Simulation summary

We ran r2SCAN meta-GGA on ScMn2Fe4Ga2Ge2Si2 (space group Immm) and found that its largest atomic magnetic moment is 2.39 μB, its spontaneous magnetization is 0.00 T, its Fermi-level spin polarization magnitude is 0.0 % and its energetic preference for ferromagnetism over the lowest-lying alternative ordering is -16.3 meV per magnetic atom.